Compound, Symmetry, Case, Functional, Calculated band gap Eg [eV], expt.
cubic TaNiCu₄, "F4̄3m, no. 216", -, HSE06, 0.0, -
rhombohedral Ba₂CoSi, "R3m, no. 160", -, HSE06, 0.0, -
hexagonal Ta₂SiB, "P6₃/mmc, no. 194", -, LDA, 0.0, -
trigonal Ru₃Al₂Sn, "P3̄m1, no. 164", -, LDA, 0.0, -
monoclinic Cd₂PbO₄, "C2/m, no. 12", -, HSE06, 1.2, Cd2PbO4 (amorphous): optical gap = 1.8 eV
rhombohedral In₃S₂, "R3̄m, no. 166", -, HSE06, 0.0, -
Lu2CuAu, Fm-3m, on the lattice of Y2CuAu, HSE06, 0.0, -
monoclinic CaPb₂SnTe₄, "P2/m, no. 10", uniaxial strain ∥ [001]: +2.4%, HSE06, 0.8, -
rhombohedral Zr₂CO, "R3̄m, no. 166", "+1% [0001] uniaxial strain, lateral dimensions fixed", HISS+SOC, 0.0, -
tetragonal Au₂ZnGeTe₄, "I4̄, no. 82", -, r2SCAN+D3(BJ), 0.0, -
hexagonal NaBeAs, "P6̄m2, no. 187", fixed NaBeP cell, ωB97X, 5.3, -
orthorhombic K₂Li₄BiAs, "Pmm2, no. 25", -, r²SCAN, 0.8, -
hexagonal Ti₃W₃Ge₂Si, "P6̄2m, no. 189", -, HISS, 0.0, -
cubic La₄O, "Pm3̄m, no. 221", (110) in-plane biaxial strain of -2.4%, HISS, 0.0, -
rhombohedral B₂Al₂P₃Sb, "R3m, no. 160", -, r²SCAN, 0.0, -
orthorhombic Pb₃MgS₄, "Amm2, no. 38", -, HSE06, 1.3, -
monoclinic MgZnCd₂Te₄, "Pm, no. 6", -, HSE06, 1.9, -
monoclinic PbZrO₃, "P2₁/m, no. 11", pressurized to 16 GPa, DD-RSH-CAM, 4.1, -
triclinic Ag₄Ta₂AsPO₁₂, "P1, no. 1", -, HSE06, 3.5, -
rhombohedral ScAlN₂, "R3̄m, no. 166", shear strain of +4.5% between the [11̄00] and [112̄0] directions, HSE06, 1.8, -
zincblende MgSe, "F4̄3m, no. 216", "+2.4% (001) biaxial strain, out-of-plane dimension fixed", M11-L, 3.2, "unstrained MgSe (zinc blende, F-43m): band gap = 4.05 eV (300 K)"
orthorhombic CuPdSn₈, "C222, no. 21", -, optPBE-vdW, 0.0, -
In2Al4Se3S3, Cm, -, DD-r2SCANH, 2.7, -
cubic VTlF₃, "Pm3̄m, no. 221", -, PBEsol+DMFT, 3.2, -